DFT results

AlSiCN (space group P3m1, No. 156), magnesium interstitial by the study of a defect (r²SCAN, against HSE06's band edges) → formation energy of the defect with the Fermi level at mid-gap, under growth conditions that favour it 5.22 eV, ΔEf of the interstitial (EF at mid-gap, μ of the pure element) 5.22 eV